compound, system, theory, remark, quadrupole coupling C_Q of ¹⁷O [MHz]
a-InGaZnO₄ at a low density of 4.75 g/cm³, "O atom (bonded to 1 Ga and 2 Zn; 3.87 Å from the defect) at interstitial H (charge -1; as H on metal; nearest metals Ga at 1.6 Å, Ga at 2.0 Å, Ga at 2.8 Å, Zn at 3.3 Å and In at 3.4 Å)", LAK on r2SCAN geometries, such values missed their lab check; a learned potential made the glass; usually not the lowest form at this charge, 5.06